Calculated properties

SevenNet-l3i5 (machine-learned potential) run on K2TlAsF6 [R3] (remark: without LO-TO splitting) finished: highest phonon wavenumber at q = 0 (without LO–TO splitting) = 445 cm^-1
SevenNet-0 (machine-learned potential) run on CdSnS2 [P4/mmm], fixed CdPbS2 cell (remark: without LO-TO splitting) finished: highest phonon wavenumber at q = 0 (without LO–TO splitting) = 111 cm^-1
GGA-PBEsol run on Cu3AlS4 [I-42m] (remark: without LO-TO splitting) finished: highest phonon wavenumber at q = 0 (without LO–TO splitting) = 424 cm^-1
GGA-PBEsol run on MgZnHg2S4 [I-42m], fixed MgCdHg2S4 cell (remark: without LO-TO splitting) finished: highest phonon wavenumber at q = 0 (without LO–TO splitting) = 292 cm^-1